At the HSEsol level, a 2D sheet of GaS shows an EA of 3.41 eV.

At the PBE level, B20 RhSi shows a softest optical mode frequency at q = 0 (negative if unstable) of 101.5 cm⁻¹.

According to PBE+U, HgMnTe2 in Cm has a mean atomic volume of 35.2 Å3/atom.

According to PBEsol, ordered Sn$_{0.25}$Ge$_{0.375}$Si$_{0.375}$ in Cm (remark: doubtful: the gap is so narrow that the bands may be crossed or inverted) has a calculated direct band gap of 0.160 eV.

At the LDA level, RbBr in Pm-3m (+6.75% [001]/[110] shear strain) shows a softest optical mode frequency at q = 0 (negative if unstable) of 71.38 cm⁻¹, a mean high-frequency relative permittivity of 3.172 and a static refractive index n(0) averaged over directions of 1.781. Experimentally, unstrained RbBr (Fm-3m) has an electronic permittivity of 2.34 (298 K). Experimentally, unstrained RbBr (NaCl structure, Fm-3m) has a refractive index of 1.5528 (at 589 nm, 298 K).

According to MACE-MPA-0 (machine-learned potential), FeTi in Pm-3m has a compression modulus of 175 GPa.

According to PBEsol, Cd2Co3Ni3C2 in P-4m2 has a ρ of 9.152 g cm⁻³, a mean distance to the closest neighbouring atom of 2.050 Å, a lattice parameter along the a axis of 3.790 Å, a c-axis lattice parameter of 7.599 Å and a Cd-site bond length averaged over the 12 nearest neighbours of 2.682 Å.

At the PBE+D3(BJ) level, CdCl$_2$ in R-3m shows an electron band mass of 0.38 m_0.

According to vdW-DF-C09, CoMn$_3$ in P4/mmm (remark: doubtful) has a mean atomic volume of 11.1 Å3/atom.

According to MACE-MPA-0 (machine-learned potential), TaSrO$_3$ in Pm-3m (lattice fixed to that of BaTaO$_3$) has a G$_H$ of 58.49 GPa, a polycrystalline Young's modulus (Hill) of 153.7 GPa, a stiffness matrix element C11 of 262.2 GPa, a stiffness matrix element C12 of 75.32 GPa, a stiffness matrix element C44 of 42.34 GPa and a ν$_H$ of 0.314.

According to MACE-MPA-0 (machine-learned potential), Sc2GaAl in Cmmm has a softest optical mode frequency at q = 0 (negative if unstable) of -74.31 cm⁻¹.

According to PBEsol, SnSrS$_2$ in Pmm2 has a softest optical mode frequency at q = 0 (negative if unstable) of -92.75 cm⁻¹.

According to PBEsol, a sheet of WSSe (+0.75% biaxial strain in its plane) has a strain energy of 1.546 meV/atom and an avg. in-plane σ$_{2D}$ (tension > 0) of 1.231 N/m.

According to PBE+D3(BJ), TiSSe in P3m1 has a stiffness matrix element C13 of 14.81 GPa, a stiffness matrix element C33 of 52.47 GPa and a stiffness matrix element C44 of 19.91 GPa.

According to PBEsol, Sr2ZrHfO6 in P4mm (remark: without LO-TO splitting) has an ω$_{max}$(Γ) of 792 cm⁻¹.

At the HSE06 level, VNb2TaSe8 in Cmmm shows a maximum atom-resolved spin moment of 2.110 μ_B.